Formula	Space group	System	Functional	Remark	Result
cubic indium phosphide	F-43m	vacant P site, most favourable atomic arrangement for each defect charge	r²SCAN	-	elastic dipole P at charge +3, Fermi level at the valence band maximum, with Pij = P δij (positive for expansion of the host) 12.2 eV
silicon-I	-	Zr interstitial, most favourable atomic arrangement for each defect charge	DD-r2SCAN	the spin is unsure	elastic dipole P at charge +1, Fermi level at the valence band maximum, with Pij = P δij (positive for expansion of the host) 10.0 eV
fluorite-type cobalt disilicide	Fm-3m	vacant Co site	RPBE	not checked against measurements	principal value of the isotropic elastic dipole tensor, P (positive = expansive) -5.2 eV
B2 nickel monoaluminide	-	Mg-for-Ni substitution	GGA-PBEsol	not checked against measurements	principal value of the isotropic elastic dipole tensor, P (positive = expansive) 10.0 eV